Computed values

According to LC-ωPBE-D3(BJ)/SMD//B3LYP-D4, H2O2 + Ga(OH)2(NHGaCl2(H2O))(H2O) = GaCl2(OOH)(H2O) + Ga(OH)2(NH2)(H2O) (aqueous, left to right) (undissociated molecules at 1 mol/L in pure water, no explicit solvent) (remark: checked against only a few measurements) has a G(products) − G(reactants) at 25 °C of 18.4 kJ mol⁻¹.
According to r²SCAN-D4/SMD//B3LYP-D4, the aqueous reaction HOCl + Ge(OH)(SiH3)3 → HCl + Ge(OH)(SiH3)2(OSiH3) (undissociated molecules at 1 mol/L in pure water, no explicit solvent) (remark: checked against only a few measurements) has a G(products) − G(reactants) at 25 °C of -348.9 kJ mol⁻¹.